Relaxed structures from a DFT study of these cases:
- an As vacancy with added 2 F near the interface of Al2O3 on cation-terminated In0.5Ga0.5As(001)
- an As vacancy near the interface of Al2O3 on cation-terminated In0.5Ga0.5As(001)

They can include metastable forms and reference structures, such as a clean host or a free molecule. Learned potentials proposed many of the starting structures, and made any amorphous part.

A periodic cell (Al58As47F2Ga28H2In28O98, net moment 1 μB), relaxed in r2SCAN:
263
Lattice="11.849 0 0 0 11.7451 0 0.4268 0.5867 31.418" pbc="T T T"
In 6.528 5.645 0.014
In 0.481 0.117 0.069
Ga 9.096 3.15 0.096
O 7.893 10.607 0.144
Ga 2.675 3.333 0.253
In 11.44 6.612 0.276
In 6.147 0.071 0.477
Ga 2.915 9.168 0.849
Ga 8.99 9.284 0.864
As 4.397 4.758 1.519
As 7.666 1.826 1.662
As 10.266 4.718 1.658
As 7.544 7.478 1.745
As 1.699 1.678 1.826
As 1.559 7.472 1.832
As 10.569 10.789 1.889
As 4.429 10.627 2
In 0.064 3.229 3.123
In 5.939 3.282 3.081
Ga 9.041 0.377 3.228
Ga 3.12 6.091 3.197
Ga 8.898 6.083 3.242
In 6.015 8.972 3.287
In 0.1 9.122 3.324
Ga 3.026 0.352 3.395
As 1.708 4.642 4.634
As 7.659 10.547 4.62
As 4.485 1.8 4.715
As 10.333 1.845 4.717
As 7.542 4.638 4.694
As 4.357 7.596 4.736
As 10.315 7.574 4.673
As 1.708 10.554 4.795
In 6.065 0.251 6.133
In 0.119 6.137 6.119
Ga 8.979 9.078 6.131
In 11.911 0.314 6.172
Ga 3.056 3.215 6.153
Ga 8.945 3.235 6.186
In 6.001 6.142 6.18
Ga 3.051 9.085 6.232
As 7.618 1.733 7.643
As 1.696 1.756 7.636
As 4.402 4.667 7.632
As 10.356 4.688 7.615
As 1.67 7.61 7.649
As 7.61 7.635 7.624
As 10.327 10.546 7.613
As 4.451 10.559 7.637
Ga 3.066 0.274 9.087
Ga 8.992 0.267 9.101
In 6.008 3.207 9.098
In 11.925 3.203 9.111
Ga 3.046 6.129 9.082
Ga 9.002 6.164 9.066
In 6.01 9.077 9.126
In 11.915 9.095 9.105
As 7.644 4.687 10.523
As 4.413 1.743 10.577
As 10.358 1.719 10.6
As 1.677 4.694 10.567
As 4.416 7.553 10.562
As 10.363 7.584 10.581
As 1.675 10.574 10.557
As 7.62 10.553 10.568
In 6.06 0.316 12.037
Ga 3.031 3.223 12.012
Ga 8.995 3.24 12.015
In 6.082 6.135 12.03
Ga 2.994 9.014 11.951
Ga 8.976 9.059 12.003
In 12.008 0.324 12.108
In 11.957 6.123 12.097
As 4.376 10.496 13.317
As 10.378 10.493 13.443
As 7.632 1.828 13.519
As 4.481 4.619 13.479
As 7.664 7.587 13.523
As 1.708 1.878 13.624
As 10.338 4.67 13.568
As 1.657 7.645 13.586
Ga 9.055 0.283 14.824
Ga 3.316 6.281 14.808
In 6.014 9.158 14.799
Ga 3.043 11.903 14.796
In 5.993 3.207 15.099
Ga 9.053 6.168 15.078
In 11.698 8.938 15.101
In 11.781 3.169 15.159
As 7.63 10.627 16.175
As 4.666 1.242 16.301
F 2.704 5.176 16.313
As 1.559 10.591 16.251
As 4.575 7.65 16.376
As 7.707 4.557 16.544
As 10.341 1.502 16.566
As 10.432 7.35 16.768
F 0.311 4.488 16.853
Ga 2.885 8.99 17.484
Ga 8.835 9.031 17.506
In 6.467 6.463 17.764
Ga 8.938 2.865 18.04
In 0.392 0.361 18.065
In 1.6 5.619 18.06
O 1.545 7.706 18.12
In 6.48 11.961 18.11
Ga 3.444 1.869 18.178
O 7.372 8.197 18.422
O 1.636 2.028 18.609
O 7.934 1.524 18.971
O 4.391 3.234 19.01
O 3.152 9.929 18.976
H 9.706 3.74 19.057
O 8.732 10.219 19.1
O 3.343 5.895 19.441
O 4.044 0.797 19.644
Al 0.888 8.28 19.633
O 0.837 4.593 19.724
O 5.867 10.479 19.709
Al 4.643 4.755 19.77
O 6.046 5.845 19.764
O 11.296 9.233 19.782
Al 7.249 9.351 19.773
O 11.676 11.68 20.022
Al 1.203 2.899 20.089
Al 10.153 10.661 20.132
Al 4.086 10.814 20.099
O 11.846 7.039 20.612
Al 4.416 2.245 20.723
Al 8.031 1.47 20.782
O 11.502 2.497 20.81
O 2.246 8.268 20.812
Al 3.127 6.79 20.946
O 6.289 2.176 20.951
O 9.601 0.525 21.134
O 2.633 2.92 21.137
Al 0.479 5.497 21.194
O 7.174 8.246 21.205
Al 6.221 6.715 21.333
O 4.786 4.033 21.403
Al 10.904 8.397 21.423
O 8.577 3.107 21.522
O 9.526 9.627 21.473
Al 11.45 0.834 21.644
O 3.227 10.587 21.748
Al 10.317 3.277 21.928
Al 6.757 3.682 21.947
O 2.149 5.644 21.933
O 4.564 6.919 21.919
O 7.386 11.916 21.96
O 4.347 1.123 22.224
O 10.96 4.924 22.166
Al 2.16 9.232 22.328
O 1.278 0.916 22.391
O 6.949 5.454 22.351
Al 3.072 4.095 22.457
O 9.835 7.415 22.48
Al 8.433 8.6 22.538
O 0.338 9.105 22.483
Al 6.027 1.056 22.665
Al 9.01 11.49 22.828
Al 2.878 12.023 22.853
O 10.883 11.464 23.057
O 11.045 2.337 23.244
O 6.537 2.696 23.395
Al 10.283 6.029 23.454
O 2.864 8.094 23.542
O 1.615 3.766 23.61
O 4.168 4.763 23.702
O 8.551 9.986 23.723
Al 1.084 2.062 23.791
Al 3.804 6.569 23.806
Al 11.857 10.261 23.817
O 7.592 7.711 23.862
O 8.866 1.189 23.957
Al 7.271 6.01 24.047
O 1.852 10.371 24.001
O 8.96 5.191 24.225
O 6.214 0.457 24.416
O 2.819 1.287 24.362
O 11.752 6.368 24.406
Al 7.366 1.781 24.635
Al 1.182 5.124 24.73
O 5.292 6.836 24.699
Al 10.343 1.694 24.899
Al 2.427 8.985 25.018
Al 8.184 8.95 25.134
O 12.119 1.462 25.232
Al 5.061 4.626 25.235
O 6.814 4.797 25.245
O 2.629 5.975 25.227
O 11.05 9.575 25.219
O 6.374 9.557 25.413
O 9.489 7.587 25.559
Al 8.561 4.158 25.708
Al 11.415 7.787 25.686
O 10.265 3.379 25.774
Al 3.712 1.455 25.891
Al 5.416 8.165 25.884
Al 6.105 11.228 25.893
O 4.652 3.016 25.964
O 7.856 2.543 26.087
O 1.269 8.332 26.15
O 3.742 8.769 26.148
O 9.77 0.515 26.278
O 1.055 4.32 26.309
O 4.593 11.806 26.56
O 8.614 9.72 26.713
Al 10.309 10.522 26.696
Al 0.76 1.062 26.845
O 4.547 5.363 26.876
Al 2.639 5.122 27.015
O 11.167 6.584 27.039
O 2.415 1.5 27.131
Al 11.437 3.681 27.096
Al 9.4 6.668 27.06
O 6.606 7.472 27.057
O 12.116 11.186 27.052
O 8.748 5.058 27.25
O 6.97 12.072 27.228
Al 8.487 1.292 27.386
Al 2.618 8.123 27.546
Al 4.875 3.67 27.734
O 11.565 2.082 27.866
O 1.937 6.482 27.956
Al 7.651 8.847 28.046
Al 5.624 6.339 28.102
O 3.124 3.829 28.202
O 10.841 9.461 28.206
O 4.192 7.584 28.342
Al 12.132 6.226 28.444
O 6.073 9.712 28.43
Al 5.435 12.123 28.378
O 4.931 2.107 28.48
O 8.823 2.683 28.54
O 6.287 4.623 28.45
O 8.883 7.475 28.473
Al 12.232 10.425 28.612
Al 8.032 4.232 28.718
O 11.772 4.514 28.686
O 1.984 9.54 28.652
Al 3.098 1.969 28.769
O 9.258 12.065 28.835
Al 10.589 1.419 29.238
O 3.729 11.916 29.16
Al 5.197 8.567 29.409
Al 10.011 8.489 29.466
O 8.454 9.515 29.526
O 6.183 7.114 29.725
O 11.456 7.202 29.675
O 11.778 11.782 29.712
Al 3.035 10.478 29.752
Al 8.096 11.173 29.805
O 6.534 12.03 29.847
O 1.729 2.148 29.914
Al 0.651 3.555 30.03
O 8.336 4.764 30.426
O 10.907 2.691 30.568
O 4.179 9.37 30.566
H 4.128 3.27 30.686
O 1.504 4.674 31.068
O 10.471 8.823 31.184
O 2.136 10.768 31.232

A periodic cell (Al58As47F2Ga28H2In28O98, net moment 1 μB), relaxed in r2SCAN:
263
Lattice="11.849 0 0 0 11.7451 0 0.4268 0.5867 31.418" pbc="T T T"
In 6.526 5.649 0.019
In 0.477 0.128 0.065
Ga 9.098 3.154 0.101
O 7.877 10.605 0.145
Ga 2.671 3.332 0.249
In 11.442 6.614 0.275
In 6.139 0.078 0.474
Ga 2.912 9.181 0.849
Ga 8.983 9.288 0.857
As 4.395 4.758 1.519
As 7.66 1.83 1.662
As 10.265 4.725 1.664
As 7.542 7.481 1.749
As 1.695 1.683 1.831
As 1.558 7.481 1.829
As 10.562 10.795 1.883
As 4.425 10.636 2.008
In 0.061 3.234 3.125
In 5.937 3.286 3.082
Ga 9.037 0.383 3.223
Ga 3.118 6.1 3.189
Ga 8.895 6.089 3.247
In 6.008 8.975 3.287
In 0.095 9.131 3.317
Ga 3.019 0.358 3.402
As 1.707 4.654 4.63
As 7.653 10.554 4.617
As 4.48 1.81 4.718
As 10.324 1.852 4.715
As 7.536 4.643 4.698
As 4.348 7.6 4.736
As 10.312 7.588 4.675
As 1.698 10.557 4.8
In 6.062 0.259 6.131
In 0.117 6.147 6.117
Ga 8.973 9.092 6.13
In 11.902 0.324 6.168
Ga 3.054 3.234 6.152
Ga 8.939 3.24 6.187
In 5.99 6.147 6.177
Ga 3.04 9.086 6.233
As 7.613 1.738 7.65
As 1.685 1.779 7.619
As 4.399 4.676 7.646
As 10.354 4.695 7.607
As 7.599 7.644 7.61
As 4.441 10.566 7.624
As 10.315 10.564 7.616
As 1.661 7.613 7.66
Ga 8.993 6.173 9.046
Ga 3.055 0.295 9.054
Ga 8.982 0.277 9.117
In 6 3.203 9.112
In 11.923 3.221 9.113
Ga 3.035 6.131 9.1
In 6.007 9.093 9.112
In 11.897 9.104 9.105
As 7.653 4.691 10.511
As 4.408 7.584 10.549
As 1.651 10.625 10.517
As 4.405 1.718 10.568
As 10.357 1.735 10.603
As 1.673 4.686 10.588
As 10.325 7.599 10.564
As 7.603 10.562 10.576
Ga 2.986 9.093 11.896
Ga 3.035 3.183 12.014
Ga 8.995 3.25 12.029
In 6.083 6.149 11.997
Ga 8.951 9.066 12.014
In 6.046 0.31 12.064
In 11.985 0.325 12.126
In 11.934 6.157 12.069
As 4.361 10.495 13.348
As 4.501 4.602 13.399
As 10.35 10.498 13.449
As 7.618 1.84 13.517
As 7.626 7.595 13.528
As 1.617 7.763 13.459
As 1.696 1.853 13.639
As 10.344 4.694 13.554
Ga 3.095 6.18 14.577
Ga 9.023 0.281 14.831
Ga 3.022 11.886 14.84
In 5.881 9.03 14.863
In 5.994 3.248 15.089
Ga 9.04 6.177 15.064
In 11.701 8.966 15.109
In 11.887 3.323 15.176
F 1.789 4.977 15.2
As 7.548 10.599 16.14
As 4.658 1.29 16.3
As 4.39 7.39 16.328
As 1.584 10.555 16.321
As 10.368 1.542 16.49
As 7.716 4.569 16.544
As 10.409 7.364 16.743
F 11.957 4.363 17.019
Ga 2.865 8.862 17.525
Ga 8.785 9.02 17.461
In 6.415 6.442 17.767
In 0.361 0.397 18.039
Ga 8.954 2.831 18.018
In 1.78 5.465 17.971
O 1.514 7.632 18.142
In 6.456 11.947 18.093
Ga 3.445 1.893 18.193
O 7.294 8.21 18.379
O 1.642 2.01 18.633
O 7.915 1.495 18.94
O 3.391 9.796 18.941
O 4.423 3.224 19.04
H 9.68 3.697 19.069
O 8.752 10.17 19.07
O 3.44 5.921 19.514
O 4.061 0.779 19.627
Al 0.838 8.172 19.641
O 5.94 10.542 19.73
O 0.894 4.599 19.761
Al 4.684 4.745 19.811
O 6.111 5.808 19.784
O 11.29 9.19 19.8
Al 7.259 9.342 19.759
O 11.679 11.648 19.987
Al 1.221 2.909 20.103
Al 10.16 10.622 20.114
Al 4.131 10.796 20.096
Al 4.434 2.223 20.732
O 11.81 7.006 20.676
Al 8.038 1.447 20.765
O 11.514 2.475 20.806
O 2.216 8.254 20.806
O 6.305 2.148 20.949
Al 3.155 6.809 20.976
O 9.61 0.504 21.103
O 2.66 2.906 21.154
Al 0.511 5.478 21.217
O 7.186 8.239 21.191
Al 6.243 6.704 21.343
O 4.826 4.006 21.433
O 8.59 3.085 21.51
Al 10.896 8.387 21.452
O 9.518 9.625 21.478
Al 11.461 0.805 21.609
O 3.224 10.574 21.724
Al 10.329 3.259 21.924
Al 6.77 3.665 21.943
O 2.181 5.656 21.974
O 4.596 6.937 21.952
O 7.406 11.902 21.964
O 4.366 1.085 22.218
O 10.976 4.902 22.178
Al 2.149 9.227 22.313
O 1.281 0.901 22.38
O 6.976 5.439 22.357
Al 3.09 4.089 22.471
O 9.82 7.41 22.505
Al 8.423 8.595 22.544
O 0.332 9.098 22.504
Al 6.047 1.04 22.664
Al 9.021 11.473 22.817
Al 2.881 12.009 22.848
O 10.889 11.457 23.036
O 11.052 2.337 23.252
O 6.558 2.681 23.392
Al 10.3 6.012 23.446
O 2.863 8.099 23.538
O 1.619 3.759 23.612
O 4.177 4.766 23.711
O 8.55 9.977 23.729
Al 1.08 2.054 23.778
Al 3.8 6.569 23.801
Al 11.862 10.269 23.821
O 7.568 7.704 23.865
O 8.882 1.172 23.958
Al 7.314 5.99 24.041
O 1.86 10.382 23.995
O 8.982 5.18 24.234
O 2.828 1.292 24.349
O 11.757 6.367 24.408
O 6.229 12.193 24.418
Al 7.383 1.77 24.632
Al 1.187 5.118 24.729
O 5.262 6.818 24.742
Al 10.351 1.691 24.898
Al 2.429 8.991 25.012
Al 8.176 8.947 25.139
O 12.126 1.446 25.227
Al 5.067 4.679 25.247
O 2.629 5.97 25.237
O 11.05 9.581 25.222
O 6.829 4.807 25.255
O 6.368 9.553 25.424
O 9.48 7.589 25.563
Al 8.568 4.152 25.717
Al 11.414 7.789 25.679
O 10.269 3.371 25.782
Al 3.716 1.478 25.88
Al 5.408 8.163 25.898
Al 6.104 11.229 25.897
O 4.649 3.046 25.968
O 7.86 2.537 26.089
O 1.269 8.337 26.145
O 3.738 8.785 26.155
O 9.774 0.515 26.287
O 1.053 4.323 26.313
O 4.596 11.828 26.559
O 8.612 9.721 26.718
Al 10.308 10.522 26.698
Al 0.764 1.064 26.843
O 4.546 5.378 26.904
Al 2.636 5.128 27.017
O 11.166 6.594 27.039
O 2.417 1.511 27.125
Al 11.439 3.682 27.099
Al 9.399 6.67 27.063
O 6.604 7.478 27.075
O 12.119 11.189 27.059
O 6.97 12.072 27.236
O 8.757 5.055 27.258
Al 8.488 1.29 27.387
Al 2.614 8.132 27.545
Al 4.873 3.682 27.736
O 11.572 2.085 27.872
O 1.937 6.49 27.959
Al 7.651 8.849 28.05
Al 5.621 6.346 28.117
O 3.119 3.835 28.21
O 10.839 9.466 28.212
O 4.19 7.6 28.349
Al 12.132 6.233 28.441
O 6.079 9.72 28.445
Al 5.43 12.138 28.374
O 4.93 2.119 28.485
O 8.833 2.684 28.548
O 6.292 4.628 28.462
O 8.882 7.474 28.48
Al 12.228 10.433 28.618
Al 8.036 4.235 28.723
O 11.771 4.521 28.688
O 1.978 9.546 28.659
Al 3.095 1.978 28.763
O 9.25 12.067 28.842
Al 10.578 1.43 29.236
O 3.724 11.924 29.155
Al 5.196 8.578 29.417
Al 10.011 8.491 29.469
O 8.454 9.515 29.533
O 6.172 7.118 29.742
O 11.456 7.204 29.678
O 11.769 11.79 29.717
Al 3.032 10.487 29.752
Al 8.083 11.172 29.802
O 6.526 12.041 29.849
O 1.731 2.155 29.92
Al 0.65 3.561 30.028
O 8.333 4.768 30.437
O 10.905 2.699 30.573
O 4.178 9.384 30.573
H 4.132 3.272 30.69
O 1.501 4.677 31.074
O 10.47 8.822 31.189
O 2.135 10.782 31.235

A periodic cell (Al58As47F2Ga28H2In28O98, charge -1), relaxed in r2SCAN:
263
Lattice="11.849 0 0 0 11.7451 0 0.4268 0.5867 31.418" pbc="T T T"
In 6.523 5.658 0.014
In 0.462 0.146 0.051
Ga 9.098 3.167 0.095
O 7.879 10.625 0.123
Ga 2.658 3.343 0.24
In 11.442 6.635 0.264
In 6.146 0.101 0.461
Ga 2.913 9.209 0.849
Ga 8.983 9.31 0.841
As 4.395 4.771 1.524
As 7.665 1.848 1.666
As 10.272 4.745 1.659
As 7.548 7.501 1.744
As 1.691 1.699 1.829
As 1.562 7.504 1.829
As 10.56 10.813 1.882
As 4.436 10.662 2.003
In 0.073 3.264 3.132
In 5.949 3.313 3.092
Ga 9.047 0.406 3.233
Ga 3.131 6.127 3.196
Ga 8.909 6.115 3.246
In 6.024 9.007 3.289
In 0.106 9.158 3.321
Ga 3.032 0.387 3.401
As 1.72 4.684 4.643
As 7.666 10.582 4.633
As 4.494 1.834 4.727
As 10.339 1.878 4.725
As 7.556 4.672 4.704
As 4.366 7.633 4.742
As 10.327 7.612 4.681
As 1.715 10.585 4.803
In 0.138 6.185 6.139
Ga 8.996 9.12 6.145
In 6.081 0.294 6.156
In 11.928 0.357 6.183
Ga 3.076 3.263 6.167
Ga 8.96 3.271 6.205
In 6.019 6.187 6.187
Ga 3.064 9.123 6.248
As 1.712 1.808 7.638
As 4.431 4.713 7.647
As 10.379 4.726 7.626
As 7.63 7.676 7.633
As 10.345 10.592 7.628
As 7.635 1.776 7.673
As 1.689 7.653 7.68
As 4.463 10.602 7.651
Ga 3.088 0.339 9.099
Ga 9.019 0.312 9.134
In 6.031 3.261 9.143
In 11.959 3.259 9.14
Ga 3.075 6.166 9.114
Ga 9.027 6.206 9.081
In 6.039 9.13 9.14
In 11.938 9.155 9.139
As 4.423 1.797 10.602
As 10.396 1.767 10.622
As 1.729 4.717 10.603
As 7.694 4.73 10.555
As 4.45 7.608 10.571
As 10.388 7.622 10.59
As 7.641 10.605 10.592
As 1.683 10.675 10.569
Ga 3.026 9.113 11.925
Ga 9.005 9.099 12.016
In 6.098 0.4 12.065
Ga 3.052 3.238 12.109
Ga 9.05 3.276 12.074
In 6.11 6.171 12.054
In 12.001 6.168 12.105
In 0.199 0.424 12.192
As 4.391 10.589 13.307
As 10.399 10.547 13.443
As 4.527 4.66 13.503
As 1.71 7.743 13.507
As 7.673 7.656 13.531
As 7.634 1.912 13.564
As 10.476 4.655 13.59
As 1.681 1.981 13.772
Ga 9.085 0.357 14.816
Ga 3.347 6.377 14.756
In 5.99 9.226 14.82
Ga 3.049 11.946 14.835
Ga 9.109 6.157 14.977
In 11.806 9.037 15.069
In 6.016 3.333 15.238
In 11.939 3.497 15.561
F 2.331 5.376 15.958
As 7.67 10.666 16.158
As 4.694 1.282 16.323
As 4.638 7.657 16.341
As 1.662 10.562 16.338
As 10.408 1.533 16.53
As 7.895 4.609 16.518
As 10.444 7.415 16.642
Ga 2.879 8.781 17.533
Ga 8.823 9.04 17.509
F 4.966 4.833 17.633
In 0.77 5.541 17.627
In 6.503 6.4 17.758
Ga 8.975 2.805 18.034
O 1.444 7.601 18.076
In 6.459 11.926 18.112
In 0.353 12.056 18.069
Ga 3.382 1.762 18.196
O 7.388 8.193 18.406
O 1.572 1.971 18.587
O 7.895 1.513 18.947
O 3.257 9.719 18.997
O 4.237 3.063 19.12
H 9.731 3.684 19.059
O 8.734 10.213 19.085
Al 4.613 4.747 19.415
O 3.352 5.925 19.439
O 0.768 4.587 19.631
Al 0.844 8.172 19.609
O 3.958 0.675 19.656
O 5.895 10.48 19.695
O 6.082 5.814 19.758
O 11.284 9.195 19.773
Al 7.256 9.322 19.776
Al 1.178 2.916 20.038
O 11.656 11.641 20.025
Al 10.143 10.627 20.137
Al 4.076 10.717 20.105
O 11.752 6.988 20.593
Al 4.33 2.209 20.72
Al 7.996 1.459 20.775
O 11.481 2.468 20.774
O 2.169 8.196 20.817
O 6.235 2.105 20.936
Al 3.132 6.741 20.898
O 9.572 0.496 21.12
Al 0.478 5.46 21.128
O 2.548 2.881 21.166
O 7.138 8.219 21.202
O 4.761 4.02 21.327
Al 6.164 6.673 21.303
Al 10.87 8.36 21.415
O 8.544 3.085 21.474
O 9.487 9.581 21.452
Al 11.425 0.823 21.636
O 3.202 10.52 21.753
Al 10.284 3.255 21.878
Al 6.596 3.687 21.877
O 2.118 5.626 21.915
O 4.531 6.949 21.95
O 7.363 11.893 21.963
O 10.96 4.89 22.133
O 4.301 1.078 22.222
O 6.916 5.435 22.339
Al 2.115 9.174 22.305
O 1.242 0.861 22.401
Al 3.082 4.103 22.391
O 9.801 7.387 22.491
Al 8.393 8.567 22.533
O 12.142 9.078 22.488
Al 5.991 1.05 22.627
Al 8.972 11.482 22.824
Al 2.841 11.968 22.855
O 10.837 11.448 23.055
O 11.017 2.319 23.207
O 6.495 2.699 23.351
Al 10.302 5.986 23.413
O 1.615 3.753 23.61
O 2.809 8.078 23.557
O 4.156 4.776 23.662
Al 3.79 6.577 23.74
O 8.519 9.963 23.712
Al 1.082 2.055 23.761
Al 11.828 10.252 23.803
O 8.834 1.19 23.949
O 7.547 7.687 23.872
Al 7.322 5.964 23.996
O 1.816 10.365 24.004
O 8.976 5.164 24.208
O 6.188 0.469 24.403
O 2.798 1.265 24.356
O 11.739 6.351 24.402
Al 7.329 1.807 24.594
Al 1.183 5.103 24.711
O 5.21 6.813 24.748
Al 10.326 1.69 24.863
Al 2.394 8.984 25.018
Al 8.152 8.937 25.128
O 12.1 1.475 25.21
Al 5.029 4.732 25.22
O 6.806 4.82 25.235
O 2.624 5.943 25.24
O 11.028 9.566 25.216
O 6.34 9.558 25.418
O 9.457 7.584 25.562
Al 8.542 4.153 25.7
Al 11.391 7.772 25.667
O 10.237 3.365 25.769
Al 3.699 1.492 25.865
O 4.616 3.075 25.947
Al 5.377 8.165 25.886
Al 6.083 11.242 25.874
O 7.821 2.542 26.071
O 1.241 8.325 26.157
O 3.709 8.793 26.161
O 9.755 0.512 26.261
O 1.025 4.326 26.308
O 4.583 11.845 26.556
O 8.591 9.718 26.707
Al 10.29 10.519 26.677
Al 0.745 1.073 26.817
O 4.531 5.392 26.911
Al 2.615 5.132 27
O 11.141 6.587 27.036
O 12.1 11.197 27.042
O 2.398 1.516 27.114
Al 11.413 3.683 27.08
Al 9.376 6.668 27.057
O 6.574 7.491 27.076
O 8.734 5.053 27.246
O 6.955 12.068 27.226
Al 8.47 1.291 27.355
Al 2.592 8.133 27.547
Al 4.856 3.694 27.713
O 11.556 2.088 27.86
O 1.92 6.488 27.963
Al 7.631 8.852 28.041
Al 5.599 6.353 28.117
O 3.099 3.839 28.199
O 10.823 9.473 28.202
Al 12.112 6.23 28.431
O 4.166 7.611 28.363
Al 5.415 12.149 28.356
O 4.915 2.132 28.467
O 8.823 2.682 28.532
O 6.278 4.634 28.461
O 8.863 7.474 28.476
O 6.07 9.731 28.457
Al 12.208 10.446 28.603
Al 3.08 1.988 28.744
Al 8.019 4.233 28.711
O 11.745 4.52 28.681
O 1.957 9.557 28.663
O 9.235 12.067 28.817
O 3.711 11.935 29.148
Al 10.552 1.44 29.216
Al 5.18 8.587 29.419
Al 9.998 8.497 29.456
O 8.442 9.518 29.527
O 6.154 7.125 29.746
O 11.438 7.205 29.671
Al 3.016 10.5 29.747
O 11.751 11.8 29.708
Al 8.065 11.178 29.778
O 6.514 12.06 29.838
O 1.725 2.164 29.916
Al 0.638 3.567 30.012
O 8.326 4.768 30.428
O 10.894 2.703 30.565
O 4.165 9.402 30.573
H 4.13 3.305 30.683
O 1.486 4.684 31.063
O 10.47 8.841 31.175
O 2.131 10.806 31.237
